Formula  Symmetry  System  Method  Remark  E_f [eV]
intermetallic Hf₂AgCd  P4mm  neutral native cadmium interstitial, in-plane strain: -1.5% biaxial, plane: (001), cell size: 32 atoms, μ_i = μ_i(pure element)  DFT (PBE)  -  3.51
tungsten molybdenum silicide WMo₂Si₆  C222  neutral vacant molybdenum site, 36-atom supercell, referenced to the pure elements  DFT (PBEsol)  -  3.06
In₂AlP₂Sb  Imm2  neutral indium-on-aluminum antisite defect, 30-atom supercell, referenced to the pure elements  r2SCAN meta-GGA  -  0.34
Hf₂ZrCN₂  P3m1  neutral native nitrogen interstitial, 24-atom supercell, referenced to the pure elements  DFT (PBE)  doubtful: it includes the strain energy of another functional's geometry  2.60
GePb₂  I4̄m2  neutral germanium-on-lead antisite defect (next to 2 Ge and 2 Pb), 30-atom simulation cell, Pb-rich chemical potentials  r2SCAN meta-GGA  -  -0.66
intermetallic Ti₂AlCu  P4/mmm  neutral nitrogen interstitial, 32-atom supercell, referenced to the pure elements  DFT (PBEsol)  -  -2.61
titanium monosilicide (TiSi)  Cmmm  neutral vacant silicon site, 32-atom simulation cell, Ti-rich chemical potentials  PET-OMAD-S (machine-learned potential)  -  0.72
cobalt nickel oxide CoNiO₃  R3̄  neutral lithium interstitial, 40-atom supercell, referenced to the pure elements  DFT-LDA  doubtful: it includes the strain energy of another functional's geometry  -2.08
ordered Zr₀.₅Ti₀.₅S₂  P3̄m1  neutral vacant zirconium site, 24-atom supercell, referenced to the pure elements  PET-OMat-S (machine-learned potential)  doubtful: it includes the strain energy of another functional's geometry  8.46
Al₅PAs₃Sb  P1  neutral vacant aluminum site (next to 1 As, 1 P and 2 Sb), 30-atom supercell, referenced to the pure elements  r2SCAN meta-GGA  -  3.20
zirconium aluminum carbide Zr₅Al₂C₃  C2/m  neutral carbon-on-aluminum antisite defect, 30-atom supercell, referenced to the pure elements  r2SCAN meta-GGA  doubtful: it includes the strain energy of another functional's geometry  3.02
tungsten molybdenum nitride W₂MoN₃  P6̄m2  neutral vacant tungsten site, in-plane strain: +2% biaxial, plane: (0001), cell size: 24 atoms, μ_i = μ_i(pure element)  r2SCAN+SOC  doubtful: it includes the strain energy of another functional's geometry  -2.02